First-principles data

Crystal & Symmetry & System & Theory & Result & measured \\
\hline
TaCrB2 & Amm2 & - & PBEsol & net magnetic moment μ 0.00 μB/atom & - \\
LiZr2N2Cl2 & R-3m & - & rev-vdW-DF2 & formation energy from the elements -1.82 eV atom⁻¹ & - \\
AgSe (0001) surface & R-3m & - & r2SCAN & work function 5.91 eV & - \\
ordered Ge0.5Si0.5 & R-3m & - & r2SCAN & mass density 3.92 g/cm^3; E_coh per atom 4.26 eV atom⁻¹ & - \\
SiO2 & C2/m & - & r²SCAN+rVV10 & formation energy from the elements -3.02 eV atom⁻¹ & SiO2 (phase not stated): formation enthalpy -911 kJ/mol (298 K, crystalline) \\
delafossite CuInO2 & R-3m & temperature: 300, grain: 50 & HSE06 & maximum directional lattice thermal conductivity κ_lat at T = 300 K (BTE with HSE06 force constants) 42.03 W/(m K); orientation-averaged phonon thermal conductivity at 300 K excluding phonon-isotope scattering (BTE with the HSE06 hybrid functional) 32.64 W/(m K); τ_4ph⁻¹/τ_tot⁻¹ for heat-carrying phonons at T = 300 K (HSE06, Boltzmann equation) 7.5 %; phonon mean free path at 50% cumulative lattice thermal conductivity at 300 K (BTE, HSE06) 182.5 nm; aa component of the lattice thermal conductivity tensor at 300 K (phonon Boltzmann equation, DFT-HSE06) 26.91 W/(m K); HSE06-BTE κ_l ∥ b at 300 K 26.91 W/(m K) & - \\
BaIr4Ge4 & I4/m & - & r2SCAN & compression modulus 141 GPa & - \\
HgAl2SiSb4 & I-4 & - & HSE06 & theoretical E_g^dir 0.74 eV & - \\
ZB GaAs & - & temperature: 300, bands: hse06, carriers: electrons, doping: 18 & r²SCAN's bands fitted to HSE06's (without spin-orbit coupling) & HSE06 bandgap used in the calculation 1.38 eV & - \\
Bi2SeS2 & Pnma & - & r²SCAN+rVV10 & mass density 7.00 g/cm^3; decomposition energy ΔE_d (compound minus competing phases) 13 meV atom⁻¹; E_coh per atom 3.23 eV atom⁻¹ & - \\
RbBC4N4 & I41/a & - & r2SCAN & formation energy from the elements -0.03 eV atom⁻¹ & - \\
CdGe4As2 & I41/amd & - & r2SCAN & volume per atom 24.4 Å3/atom & - \\